Calculated properties

Within r2SCAN+rVV10, a short-circuited SrRuO3/BaTiO3/SrRuO3 (001) capacitor with a tetragonal P4mm film and RuO2-terminated electrodes (17 cation planes thick, ending in BaO, cubic perovskite SrRuO3 strained to fit the film, abrupt single-domain model, with Sr in place of all the outermost cations at its top interface, polarized away from the top interface, planes counted from the interface that the polarization points away from) (remark: not checked against measurements) is found to have a cation ⟨q_Bader⟩ in cation layer 7 of 1.56 e, a cation ⟨q_Bader⟩ in cation layer 8 of 2.30 e, a cation ⟨q_Bader⟩ in cation layer 9 of 1.56 e, a cation ⟨q_Bader⟩ in cation layer 10 of 2.30 e, a cation ⟨q_Bader⟩ in cation layer 11 of 1.56 e and a cation ⟨q_Bader⟩ in cation layer 12 of 2.30 e. Within r2SCAN+rVV10, a polar o-phase (Pca21) HfO2 (001) layer between two grounded Si-terminated WSi2 (001) contacts (8 cation planes thick, tetragonal WSi2 strained to fit the film, abrupt single-domain model, polarization counted from cubic fluorite, planes counted from the interface that the polarization points away from) (remark: not checked against measurements) is found to have a cation ⟨q_Bader⟩ in cation layer 7 of 2.65 e and a cation ⟨q_Bader⟩ in cation layer 8 of 2.41 e. an MFM capacitor at V = 0 (film: Pca21 Hf0.5Zr0.5O2 (001), both electrodes: Mo (110)) (8 cation planes thick, ordered alloy, bcc Mo strained to fit the film, abrupt single-domain model, polarization counted from cubic fluorite, with Ta in place of all the outermost cations and 1/2 O added for each outermost cation at its top interface, polarized away from the top interface, planes counted from the interface that the polarization points away from) was studied in r2SCAN+rVV10 (remark: not checked against measurements), where its cation ⟨q_Bader⟩ in cation layer 7 equals 2.66 e and its cation ⟨q_Bader⟩ in cation layer 8 equals 2.27 e. Within r2SCAN+rVV10, a shorted capacitor of wurtzite AlN (0001) between W-ended WN(0001) electrodes (8 cation planes thick, NiAs-type WN strained to fit the film, abrupt single-domain model, planes counted from the interface that the polarization points away from) (remark: not checked against measurements) is found to have a cation ⟨q_Bader⟩ in cation layer 7 of 2.40 e and a cation ⟨q_Bader⟩ in cation layer 8 of 2.23 e. Within r2SCAN+rVV10, a shorted metal/AlN/metal structure ((0001)-oriented wurtzite film, Hf(0001) electrodes) (8 cation planes thick, hcp Hf strained to fit the film, single domain, planes counted from the interface that the polarization points away from) (remark: not checked against measurements; an interface reacted) is found to have a cation ⟨q_Bader⟩ in cation layer 7 of 2.40 e and a cation ⟨q_Bader⟩ in cation layer 8 of 1.59 e. Within r2SCAN+rVV10, a wurtzite Ga0.67Sc0.33N(0001) film sandwiched between two Pt(111) electrodes under short-circuit boundary conditions (8-cation-layer monodomain film, minority cations ordered in zigzag chains, sharp interfaces, fcc Pt electrodes strained to the film lattice, layer index increasing in the direction of the polarization) (remark: not checked against measurements) is found to have a cation ⟨q_Bader⟩ in cation layer 7 of 1.70 e and a cation ⟨q_Bader⟩ in cation layer 8 of 1.59 e. Within r2SCAN+rVV10, a shorted capacitor of polar (Pca21) HfO2 (001) between Cu(111) electrodes (8 cation planes thick, fcc Cu strained to fit the film, abrupt single-domain model, polarization counted from cubic fluorite, planes counted from the interface that the polarization points away from) (remark: not checked against measurements; the electrode is strained by up to 5.3%) is found to have a cation ⟨q_Bader⟩ in cation layer 7 of 2.66 e and a cation ⟨q_Bader⟩ in cation layer 8 of 2.48 e. Within r2SCAN+rVV10, a shorted capacitor of tetragonal (P4mm) PbTiO3 (001) between SrO-ended SrRuO3(001) electrodes (17 cation planes thick, ending in TiO2, cubic perovskite SrRuO3 strained to fit the film, abrupt single-domain model, with Al in place of all the outermost cations at its top interface, polarized toward the top interface, reached by spontaneous reversal from the opposite polarity, planes counted from the interface that the polarization points away from) (remark: not checked against measurements) is found to have a cation ⟨q_Bader⟩ in cation layer 7 of 2.30 e, a cation ⟨q_Bader⟩ in cation layer 8 of 1.43 e, a cation ⟨q_Bader⟩ in cation layer 9 of 2.30 e, a cation ⟨q_Bader⟩ in cation layer 10 of 1.43 e, a cation ⟨q_Bader⟩ in cation layer 11 of 2.30 e and a cation ⟨q_Bader⟩ in cation layer 12 of 1.43 e. a wurtzite Al0.67Sc0.33N(0001) film sandwiched between two Al(111) electrodes under short-circuit boundary conditions (8 cation planes thick, ordered alloy with zigzag chains of the rarer cation, fcc Al strained to fit the film, abrupt single-domain model, with 1/3 N added for each outermost cation at its top interface, polarized toward the top interface, planes counted from the interface that the polarization points away from) was studied in r2SCAN+rVV10 (remark: not checked against measurements; an electrode reconstructed), where its cation ⟨q_Bader⟩ in cation layer 7 equals 2.23 e and its cation ⟨q_Bader⟩ in cation layer 8 equals 2.11 e. Within r2SCAN+rVV10, FE BaTiO3 (tetragonal, P4mm, (001) orientation) between the Co-terminated faces of two CoAl(001) electrodes shorted together (abrupt interfaces, CsCl-type CoAl strained to match a single-domain, BaO-terminated film of 17 cation planes, numbered from the film face carrying negative bound charge) (remark: not checked against measurements) is found to have a cation ⟨q_Bader⟩ in cation layer 7 of 1.56 e, a cation ⟨q_Bader⟩ in cation layer 8 of 2.30 e, a cation ⟨q_Bader⟩ in cation layer 9 of 1.56 e, a cation ⟨q_Bader⟩ in cation layer 10 of 2.30 e, a cation ⟨q_Bader⟩ in cation layer 11 of 1.56 e and a cation ⟨q_Bader⟩ in cation layer 12 of 2.30 e. Within r2SCAN+rVV10, a shorted Hf0.5Zr0.5O2-based FeCAP (Pca21 phase, (001) orientation) with Ni(001) electrodes (single-domain ordered-alloy slab with 8 cation planes, face-centered cubic nickel strained to match it, abrupt contacts, P = 0 for cubic fluorite, planes indexed in the direction of P) (remark: not checked against measurements) is found to have a cation ⟨q_Bader⟩ in cation layer 7 of 2.67 e and a cation ⟨q_Bader⟩ in cation layer 8 of 2.42 e. Within r2SCAN+rVV10, FE PbTiO3 (tetragonal, P4mm, (001) orientation) between the Ru-terminated faces of two RuAl(001) electrodes shorted together (abrupt interfaces, CsCl-type RuAl strained to match a single-domain, TiO2-terminated film of 17 cation planes, numbered from the film face carrying negative bound charge) (remark: not checked against measurements; the electrode is strained by up to 8.0%) is found to have a cation ⟨q_Bader⟩ in cation layer 7 of 2.30 e, a cation ⟨q_Bader⟩ in cation layer 8 of 1.43 e, a cation ⟨q_Bader⟩ in cation layer 9 of 2.30 e, a cation ⟨q_Bader⟩ in cation layer 10 of 1.43 e, a cation ⟨q_Bader⟩ in cation layer 11 of 2.30 e and a cation ⟨q_Bader⟩ in cation layer 12 of 1.43 e. Within r2SCAN+rVV10, a shorted capacitor of polar (Pca21) Hf0.5Zr0.5O2 (001) between W(110) electrodes (8 cation planes thick, ordered alloy, bcc W strained to fit the film, abrupt single-domain model, polarization counted from cubic fluorite, with 1/2 O added for each outermost cation at its top interface, polarized toward the top interface, planes counted from the interface that the polarization points away from) (remark: not checked against measurements) is found to have a cation ⟨q_Bader⟩ in cation layer 7 of 2.66 e and a cation ⟨q_Bader⟩ in cation layer 8 of 2.43 e. a shorted thin-film capacitor of wurtzite-structured GaN(0001) with Ta-terminated TaN(111) as top and bottom electrodes (8 cation planes thick, rock-salt TaN strained to fit the film, single domain, planes counted from the interface that the polarization points away from) was studied in r2SCAN+rVV10 (remark: not checked against measurements; an interface reacted), where its cation ⟨q_Bader⟩ in cation layer 7 equals 1.35 e and its cation ⟨q_Bader⟩ in cation layer 8 equals 0.25 e. a shorted capacitor of polar (Pca21) Hf0.5Zr0.5O2 (001) between V-ended VN(111) electrodes (8 cation planes thick, ordered alloy, rock-salt VN strained to fit the film, abrupt single-domain model, polarization counted from cubic fluorite, planes counted from the interface that the polarization points away from) was studied in r2SCAN+rVV10 (remark: not checked against measurements), where its cation ⟨q_Bader⟩ in cation layer 7 equals 2.66 e and its cation ⟨q_Bader⟩ in cation layer 8 equals 2.16 e. a metal-ferroelectric-metal stack of (001)-oriented P4mm BaTiO3 and Pt(001) electrodes at zero bias (21 cation planes thick, ending in TiO2, fcc Pt strained to fit the film, abrupt single-domain model, planes counted from the interface that the polarization points away from) was studied in r2SCAN+rVV10 (remark: not checked against measurements), where its cation ⟨q_Bader⟩ in cation layer 7 equals 2.29 e, its cation ⟨q_Bader⟩ in cation layer 8 equals 1.56 e, its cation ⟨q_Bader⟩ in cation layer 9 equals 2.29 e, its cation ⟨q_Bader⟩ in cation layer 10 equals 1.56 e, its cation ⟨q_Bader⟩ in cation layer 11 equals 2.29 e and its cation ⟨q_Bader⟩ in cation layer 12 equals 1.56 e. Within r2SCAN+rVV10, a shorted capacitor of wurtzite Al0.67Sc0.33N (0001) between Rh-ended RhAl(001) electrodes (8 cation planes thick, ordered alloy with zigzag chains of the rarer cation, CsCl-type RhAl strained to fit the film, abrupt single-domain model, planes counted from the interface that the polarization points away from) (remark: not checked against measurements; the electrode is strained by up to 5.3%) is found to have a cation ⟨q_Bader⟩ in cation layer 7 of 2.22 e and a cation ⟨q_Bader⟩ in cation layer 8 of 2.14 e. a shorted thin-film capacitor of wurtzite-structured Al0.75Y0.25N(0001) with Si-terminated NiSi2(111) as top and bottom electrodes (8 cation planes thick, ordered alloy with zigzag chains of the rarer cation, fluorite-type NiSi2 strained to fit the film, abrupt single-domain model, planes counted from the interface that the polarization points away from) was studied in r2SCAN+rVV10 (remark: not checked against measurements), where its cation ⟨q_Bader⟩ in cation layer 7 equals 2.28 e and its cation ⟨q_Bader⟩ in cation layer 8 equals 2.17 e. a polar o-phase (Pca21) HfO2 (001) layer between two grounded Co-terminated CoSi2 (001) contacts (8 cation planes thick, fluorite-type CoSi2 strained to fit the film, abrupt single-domain model, polarization counted from cubic fluorite, planes counted from the interface that the polarization points away from) was studied in r2SCAN+rVV10 (remark: not checked against measurements; the electrode is strained by up to 5.6%), where its cation ⟨q_Bader⟩ in cation layer 7 equals 2.66 e and its cation ⟨q_Bader⟩ in cation layer 8 equals 2.41 e. Within r2SCAN+rVV10, a wurtzite Al0.75Sc0.25N(0001) film sandwiched between two Ni(111) electrodes under short-circuit boundary conditions (8-cation-layer monodomain film, minority cations ordered in zigzag chains, sharp interfaces, fcc Ni electrodes strained to the film lattice, layer index increasing in the direction of the polarization) (remark: not checked against measurements) is found to have a cation ⟨q_Bader⟩ in cation layer 7 of 2.26 e and a cation ⟨q_Bader⟩ in cation layer 8 of 2.17 e. Within r2SCAN+rVV10, a shorted capacitor of tetragonal (P4mm) PbTiO3 (001) between Pt(001) electrodes (17 cation planes thick, ending in TiO2, fcc Pt strained to fit the film, abrupt single-domain model, with Hf in place of all the outermost cations at its top interface, polarized away from the top interface, planes counted from the interface that the polarization points away from) (remark: not checked against measurements) is found to have a cation ⟨q_Bader⟩ in cation layer 7 of 2.29 e, a cation ⟨q_Bader⟩ in cation layer 8 of 1.43 e, a cation ⟨q_Bader⟩ in cation layer 9 of 2.29 e, a cation ⟨q_Bader⟩ in cation layer 10 of 1.43 e, a cation ⟨q_Bader⟩ in cation layer 11 of 2.29 e and a cation ⟨q_Bader⟩ in cation layer 12 of 1.43 e. Within r2SCAN+rVV10, a shorted capacitor of tetragonal (P4mm) BaTiO3 (001) between Au(001) electrodes (17 cation planes thick, ending in TiO2, fcc Au strained to fit the film, abrupt single-domain model, planes counted from the interface that the polarization points away from) (remark: not checked against measurements) is found to have a cation ⟨q_Bader⟩ in cation layer 7 of 2.30 e, a cation ⟨q_Bader⟩ in cation layer 8 of 1.56 e, a cation ⟨q_Bader⟩ in cation layer 9 of 2.30 e, a cation ⟨q_Bader⟩ in cation layer 10 of 1.56 e, a cation ⟨q_Bader⟩ in cation layer 11 of 2.29 e and a cation ⟨q_Bader⟩ in cation layer 12 of 1.56 e. Within r2SCAN+rVV10, a polar Pca2_1 Hf0.5Zr0.5O2(001) slab between the Ti faces of two TiN(111) electrodes shorted together (8 cation planes thick, ordered alloy, rock-salt TiN strained to fit the film, abrupt single-domain model, polarization counted from cubic fluorite, polarized from bottom to top, with one O vacancy between cation planes 3 and 4 from the bottom, on a site that is fourfold in the bulk, one per 79 Å², neutral cell, planes counted from the interface that the polarization points away from) (remark: not checked against measurements; the film became distorted at an interface) is found to have a cation ⟨q_Bader⟩ in cation layer 7 of 2.54 e and a cation ⟨q_Bader⟩ in cation layer 8 of 1.96 e. a shorted capacitor of wurtzite Al0.67Sc0.33N (0001) between Ta(111) electrodes (8 cation planes thick, ordered alloy with zigzag chains of the rarer cation, bcc Ta strained to fit the film, single domain, planes counted from the interface that the polarization points away from) was studied in r2SCAN+rVV10 (remark: not checked against measurements; the electrode is strained by up to 5.3%; an electrode reconstructed; an interface reacted), where its cation ⟨q_Bader⟩ in cation layer 7 equals 2.21 e and its cation ⟨q_Bader⟩ in cation layer 8 equals 1.72 e. Within r2SCAN+rVV10, a shorted capacitor of wurtzite ZnO (0001) between Ta-ended TaN(111) electrodes (8 cation planes thick, rock-salt TaN strained to fit the film, single domain, planes counted from the interface that the polarization points away from) (remark: not checked against measurements; an interface reacted) is found to have a cation ⟨q_Bader⟩ in cation layer 7 of 0.93 e and a cation ⟨q_Bader⟩ in cation layer 8 of 0.27 e. Within r2SCAN+rVV10, a shorted capacitor of tetragonal (P4mm) PbTiO3 (001) between VO2-ended SrVO3(001) electrodes (17 cation planes thick, ending in PbO, cubic perovskite SrVO3 strained to fit the film, abrupt single-domain model, planes counted from the interface that the polarization points away from) (remark: not checked against measurements) is found to have a cation ⟨q_Bader⟩ in cation layer 7 of 1.43 e, a cation ⟨q_Bader⟩ in cation layer 8 of 2.30 e, a cation ⟨q_Bader⟩ in cation layer 9 of 1.43 e, a cation ⟨q_Bader⟩ in cation layer 10 of 2.30 e, a cation ⟨q_Bader⟩ in cation layer 11 of 1.43 e and a cation ⟨q_Bader⟩ in cation layer 12 of 2.30 e. a short-circuited SrVO3/BaTiO3/SrVO3 (001) capacitor with a tetragonal P4mm film and VO2-terminated electrodes (17 cation planes thick, ending in BaO, cubic perovskite SrVO3 strained to fit the film, abrupt single-domain model, planes counted from the interface that the polarization points away from) was studied in r2SCAN+rVV10 (remark: not checked against measurements), where its cation ⟨q_Bader⟩ in cation layer 7 equals 1.56 e, its cation ⟨q_Bader⟩ in cation layer 8 equals 2.30 e, its cation ⟨q_Bader⟩ in cation layer 9 equals 1.56 e, its cation ⟨q_Bader⟩ in cation layer 10 equals 2.30 e, its cation ⟨q_Bader⟩ in cation layer 11 equals 1.56 e and its cation ⟨q_Bader⟩ in cation layer 12 equals 2.30 e. FE PbTiO3 (tetragonal, P4mm, (001) orientation) between the Rh-terminated faces of two RhAl(001) electrodes shorted together (abrupt interfaces, CsCl-type RhAl strained to match a single-domain, PbO-terminated film of 17 cation planes, numbered from the film face carrying negative bound charge) was studied in r2SCAN+rVV10 (remark: not checked against measurements; the electrode is strained by up to 7.8%), where its cation ⟨q_Bader⟩ in cation layer 7 equals 1.43 e, its cation ⟨q_Bader⟩ in cation layer 8 equals 2.29 e, its cation ⟨q_Bader⟩ in cation layer 9 equals 1.43 e, its cation ⟨q_Bader⟩ in cation layer 10 equals 2.29 e, its cation ⟨q_Bader⟩ in cation layer 11 equals 1.43 e and its cation ⟨q_Bader⟩ in cation layer 12 equals 2.29 e. a shorted capacitor of wurtzite AlN (0001) between Ti-ended TiN(111) electrodes (16 cation planes thick, rock-salt TiN strained to fit the film, abrupt single-domain model, planes counted from the interface that the polarization points away from) was studied in r2SCAN+rVV10 (remark: not checked against measurements), where its cation ⟨q_Bader⟩ in cation layer 7 equals 2.40 e, its cation ⟨q_Bader⟩ in cation layer 8 equals 2.40 e, its cation ⟨q_Bader⟩ in cation layer 9 equals 2.40 e, its cation ⟨q_Bader⟩ in cation layer 10 equals 2.40 e, its cation ⟨q_Bader⟩ in cation layer 11 equals 2.40 e and its cation ⟨q_Bader⟩ in cation layer 12 equals 2.40 e. Within r2SCAN+rVV10, a shorted capacitor of wurtzite GaN (0001) between Ru(0001) electrodes (8 cation planes thick, hcp Ru strained to fit the film, abrupt single-domain model, planes counted from the interface that the polarization points away from) (remark: not checked against measurements) is found to have a cation ⟨q_Bader⟩ in cation layer 7 of 1.61 e and a cation ⟨q_Bader⟩ in cation layer 8 of 1.28 e. Within r2SCAN+rVV10, a metal-ferroelectric-metal stack of (001)-oriented P4mm BaTiO3 and Cr(001) electrodes at zero bias (16 cation planes thick, ending in TiO2 below and BaO above, bcc Cr strained to fit the film, single domain, polarized away from the top interface, planes counted from the interface that the polarization points away from) (remark: not checked against measurements; an interface reacted) is found to have a cation ⟨q_Bader⟩ in cation layer 7 of 1.56 e, a cation ⟨q_Bader⟩ in cation layer 8 of 2.28 e, a cation ⟨q_Bader⟩ in cation layer 9 of 1.56 e, a cation ⟨q_Bader⟩ in cation layer 10 of 2.28 e, a cation ⟨q_Bader⟩ in cation layer 11 of 1.56 e and a cation ⟨q_Bader⟩ in cation layer 12 of 2.28 e.